Computed values

Compound	Space group	observed	Theory	Remark	Energy of formation [eV per atom]
SrCaTiZrO₆	F-43m	-	DFT-PBE	doubtful: it includes the strain energy of another functional's geometry	-3.1
ordered Mg₀.₂₅Zn₀.₇₅O	R3m	-	DFT-PBEsol	-	-1.8
ordered Hf₀.₁₂₅Ti₀.₈₇₅Si	Pm	-	PET-MAD-S 1.6 (machine-learned potential)	-	-0.8
Be₃ZnS₃Se	R3m	-	PET-OMat-S (machine-learned potential)	-	-0.9
Nb₆AsP₅	Cm	-	PET-MAD-S 1.6 (machine-learned potential)	-	-1.1
NaZnAs	P4/nmm	-	PET-OMAD-S (machine-learned potential)	-	-0.4
Cu₂ZnSnO₄	P-3m1	-	DFT-PBEsol	-	-0.9
MnCl₂ (manganese(II) chloride)	C2/m	MnCl2 (CdCl2 type, R-3m): formation enthalpy = -111.6 kcal/mol	rev-vdW-DF2	-	-1.2